Simulation summary

ZrTa2MoC3 (Cm); DFT-PBEsol; volume: 12.3 Å^3/atom
Au5Ga2SnPb (Cm); r2SCAN+SOC (remark: doubtful: it includes the strain energy of another functional's geometry); mixing energy relative to Au5Ga2Sn2 and Au5Ga2Pb2 in the P-1 structure: 2.526 meV/atom
Cs5AgBr4 (I4/mmm), (110) surface, 10.8 Å film; hybrid DFT (HSE06); electron affinity χ: 1.38 eV
Ba3Sr3Mg2 (Immm), (010) surface, 8.9 Å film; SG4; work function φ: 2.47 eV
Na2LiPSe4 (I-4), (100) face, 10.7 Å film; AM05; electron affinity χ: 3.40 eV
WMo14Al (P4/mmm), neutral O at an interstitial site, 32-atom cell; DFT (r2SCAN); density of states N(E) averaged over approximately EF ± 0.4 eV: 0.535 states/eV per atom
MgAl2O4 spinel (Fd-3m), substitutional Pb impurity at the Mg site, 1 in 8; PBEsol+D3(BJ) (remark: doubtful: it includes the strain energy of another functional's geometry); substitution energy: 6.32 eV
MgAgCl3 (P-31m), (10-10) face, 17.0 Å film; DFT-PBEsol; valence band maximum below the vacuum level: 7.07 eV
Ba2HgO2Br2 (C2/m), substitutional S impurity at the Br site, 1 in 8; hybrid DFT (HSE06) (remark: doubtful); largest atomic spin magnetic moment: 0.712 Bohr magnetons
La2Zr3Zn2 (R3m), (11-20) face, 5.1 Å film; DFT-PBEsol; work function φ: 3.23 eV
Y2ZnSn (P2_1/m), (100) face, 11.2 Å film; hybrid DFT (HSE06); work function φ: 3.82 eV
Sc4BiTe2Se (P2/m), substitutional Sb impurity at the Bi site, 1 in 4; hybrid DFT (HSE06); density of states N(E) averaged over approximately EF ± 0.4 eV: 0.436 states/eV per atom
Cs2PbCl2Br2 (I4/mmm); DFT-PBEsol; K0: 17 GPa
Tl2Cu2HfSe4 (C2/m); HISS+SOC; theoretical smallest direct gap: 1.360 eV
PtNiSb4 (P2/m), (110) surface, 6.3 Å film; MACE-MPA-0 (machine-learned potential); surface energy γ: 0.57 J m-2
LiZrRhPb (F-43m), (110) face, 6.9 Å film; PBEsol+DMFT; maximum long-time d-shell magnetic moment in the paramagnetic phase: 0.041 Bohr magnetons; maximum short-time (τ = 0) d-shell moment: 1.208 Bohr magnetons; quasiparticle mass renormalization: 1.018
CdCo2F6 (P-31m), (10-10) surface, 17.9 Å film; DFT-PBEsol (remark: doubtful: the cells may be in different spin or electronic states, so their differences needn't come from the stated change); valence band maximum below the vacuum level: 4.79 eV
TlMnAlF6 (P312), O substituting for F, 1 in 18; r2SCAN+rVV10; substitution energy: 1.99 eV
MnGaSn, (001) film, about 12 Å thick; DFT (LDA); work function φ: 4.77 eV
InGa5As3Sb3 (Cm); DFT-PBEsol; formation energy: -0.17 eV atom⁻¹
Fe2Sb3 (R-3c), (10-11) face, 10.4 Å film; SCAN+rVV10 (remark: doubtful); work function φ: 4.69 eV
Be4Sn4P4Bi3Sb (P1); hybrid DFT (HSE06); avg. distance from Sb to its 2 NNs: 2.482 Å
Pd2Ag2Al (I4/mmm), (110) face, 6.1 Å film; r2SCAN+SOC; surface energy γ: 1.29 J m-2
IrAsTe (P21/c), (110) surface, 13.1 Å film; DFT (LDA) (remark: doubtful: it includes the strain energy of another functional's geometry); surface energy γ: 1.68 J m-2
RuCo2Ni (P4/mmm), neutral Ru vacancy, 32-atom cell, from the pure elements; DFT-PBEsol; formation enthalpy: 1.38 eV
Ti6NiAg3Al2 (I4mm); GAM (remark: doubtful: it includes the strain energy of another functional's geometry); formation energy: 0.00 eV atom⁻¹
Pd6CuGa5 (P2/m), (001) surface, 18.4 Å film; DFT-PBEsol; work function φ: 4.77 eV
CsMg2Cd2As3 (Pmmm), substitutional Zn impurity at the Cd site, 1 in 8; DFT (r2SCAN); lattice parameter a: 4.439 Å; b lattice parameter: 4.498 Å; c: 10.90 Å; average nearest-neighbor distance at the 4-coordinate dopant site: 2.624 Å; lattice volume change on a per-atom basis: -1.144 %
InB4N5 (Cm); DFT-PBEsol (remark: doubtful: it relaxed to a cell whose proportions differ from the given one's by over 8%); theoretical electronic band gap: 2.15 eV
Hf5TaC6, film with its surfaces parallel to the (010) planes, about 15 Å thick ({110} on the underlying cubic axes), with B for the outermost C; hybrid DFT (HSE06); density of states N(E) averaged over approximately EF ± 0.2 eV: 0.252 states/eV per atom
Nb6Cr7 (R-3m); DFT (r2SCAN); lattice parameter a: 4.898 Å; c: 27.50 Å; theoretical density: 8.033 g/cc; average nearest-neighbour interatomic distance: 2.579 Å; minimum nearest-neighbour distance: 2.429 Å
Rb2RuI6 (Fm-3m); r2SCAN+rVV10; largest atomic spin magnetic moment: 1.467 Bohr magnetons